DFT results

Compound  System  Method  Remark  Result
reactant complex (RC) in the gas-phase oxidative addition of HBr at the Rh centre of Rh(acac)(CO), yielding RhH(acac)Br(CO)  singlet; acac: acetylacetonate  ωB97X-D3(BJ)  -  length of the Br–H bond that is cleaved in the reaction 1.43 angstrom; Br–H Mayer BO (bond cleaved in the reaction) 0.93; rhodium–bromine distance for the bond that the reaction forms 2.48 angstrom; Mayer bond order of the Rh–Br bond formed in the reaction 0.50; rhodium–hydrogen distance for the bond that the reaction forms 2.86 angstrom; Mayer bond order of the Rh–H bond formed in the reaction 0.00
bare AlN(10-10)  Ge atom (in GeH3; bonded to 3 H, and to N of the surface) of reacted GeH4 (split into GeH3 (on N) and H (on Al)), coverage 1.08 per nm²  r2SCAN ΔSCF on r2SCAN+rVV10 geometries  its lab check passed, but had no case like this; a 3p hole stands in for the 3d one; other products may be lower  Ge 3d5/2 core ionization energy (relative to the vacuum level of the surface with no adsorbate, calibrated using one experimental peak) 36.11 eV
SiO2 on the polar faces of 4H-SiC (model 4)  Si atom (bonded to 1 F at 1.64 Å and 4 O at 1.68 to 1.74 Å; bonded to the added F; 2.4 Å into the amorphous SiO2 from the interface at the Si face (0001) of 4H-SiC) at a regular C-C bond with added F (charge -1; 0.2 Å into the 4H-SiC from the interface at the Si face (0001) of 4H-SiC) in a stack  PBEsol ΔSCF on HSE06 geometries  atoms' shifts narrowly missed their lab check; one small model of the interface; the passivant doesn't stay bonded at the defect; the frozen core made Si's shifts 12% too large in test molecules  Si 2p chemical shift relative to the same atom in the absence of the defect -1.00 eV; Si 2p binding-energy shift excluding final-state screening, vs. the same atom with no defect -0.96 eV; final-state relaxation contribution to the Si 2p BE shift vs. the same atom with no defect -0.04 eV
the first transition state in the aqueous cleavage of the Si-Ge bond of Si(GeH3)2(OH)-GeH3 (a cluster model of SiGe) by water (helped by H3PO4)  3 further explicit waters, etchant at 1 mol/L, direct path with no adduct; at this point: Si-O forms, Si-Ge breaks and H transfer  B3LYP-D4/C-PCM  -  Si–Ge(leaving group) distance 3.385 angstrom; imag. freq. (abs. value) 32 1/cm; incipient Si–O bond length 1.705 angstrom; forming bond–leaving group bond angle 172 degrees